Simulation summary

1. ScNi (Cmcm): derived from r2SCAN, and from the RPA on the lowest face (on RPBE's orbitals, with r2SCAN's relaxation) ratio of shear modulus times atomic spacing to surface energy by the RPA 5.5
2. Cr3Si4 (I4/mmm): derived from r2SCAN, and from the RPA on the lowest face (on RPBE's orbitals, with r2SCAN's relaxation) ratio of shear modulus times atomic spacing to surface energy by the RPA 19.4